{"compound": "hafnium titanium molybdenum nitride (HfTi4MoN6)", "space_group": "C2/m", "method": "r2SCAN", "volume [A^3/atom]": 10}
{"compound": "ZnCd4S2Te3", "space_group": "Cm", "method": "PET-OMat-S (machine-learned potential)", "volume [A^3/atom]": 31}
{"compound": "Sr2GaNbO6", "space_group": "I4/m", "method": "PBEsol", "elastic stiffness c33 [GPa]": 290.8, "elastic stiffness c44 [GPa]": 32.17, "νH": 0.347, "longitudinal wave velocity of the polycrystalline aggregate [km/s]": 6.491, "polycrystalline shear wave velocity [km/s]": 3.143, "θD from elastic constants [K]": 457.1}
{"compound": "CdZnO2", "space_group": "Cmc21", "system": "(010) surface, 19.0 Å film", "method": "HSE06", "computed electronic band gap [eV]": 1.2}
{"compound": "L12 VPd3", "method": "HSE06", "remark": "doubtful", "elastic stiffness c11 [GPa]": 112.0, "elastic stiffness c12 [GPa]": 129.3, "elastic stiffness c44 [GPa]": 84.68}
{"compound": "intermetallic Nb3Al2", "space_group": "P4/mbm", "method": "PET-MAD-S 1.6 (machine-learned potential)", "bulk modulus B0 [GPa]": 146}
{"compound": "Ag3NbS2Se2", "space_group": "Cmm2", "system": "Sn substituting for Nb, 1 in 4", "method": "HSE06", "computed largest Eg near the Fermi energy [eV]": 2.344, "computed energy of the lowest unoccupied state relative to the highest occupied state [eV]": 0.000}
{"compound": "intermetallic Pd3Au4Bi", "space_group": "I4/mmm", "method": "rev-vdW-DF2", "electronic DOS in a window of about ±0.4 eV centered on the Fermi energy [states/eV per atom]": 0.513}